First-principles data

With DFT-r2SCAN, we obtain for H at the Σ27 (115) symmetric tilt grain boundary (tilt axis [1-10]) in fcc Cu (1 solute atom per 1.00 nm²) (remark: this method missed its lab check) a segregation energy from an interstitial site in bulk Cu (negative if bound) (most stable site) of -0.14 eV.
With DFT-r2SCAN, we obtain for B at the Cu(111)/TaN(0001) coincidence interface with N-terminated WC-type TaN (substituting on the most compressed Cu site, one solute atom per 0.66 nm², matched at 4:3 surface cells, rotated by 30°, TaN strained by -0.6% and -0.6%) (remark: not checked against measurements; an idealized interface, with no sites tried inside the TaN) a segregation energy from an interstitial site in bulk Cu (negative if bound) of -1.49 eV.
With DFT-PBEsol, we obtain for H at the coincidence interface of Cu(111) with Mo(110) (one solute atom per 1.11 nm², matched at 10:8 surface cells, rotated by 5.3°, Mo strained by 0.3% and -1.7%) (remark: not checked against measurements; an idealized interface, with no sites tried inside the Mo) a segregation energy from an interstitial site in bulk Cu (negative if bound) (most stable site) of -0.39 eV.